r2SCAN+rVV10 predicts that the reaction O-Hf(OiPr)3* → O-HfH(OiPr)2* + Me2C=O (β-hydride elimination; following O-H* + Hf(OiPr)4 → O-Hf(OiPr)3* + iPrOH; the grafted Hf is bonded to one O and one OH of the surface) on α-cristobalite SiO₂(101) surface with 4.9 single silanol groups/nm² (1.63 nm² cell) has an ε_HOMO of the product slab relative to the vacuum level after removal of any volatile product of -6.60 eV, an E_LUMO of the reacted slab vs. vacuum (any gas-phase product removed) of -1.34 eV and a change in slab dipole per cell along the outward normal from before to after the step, once any volatile product has left of -0.04 e Å.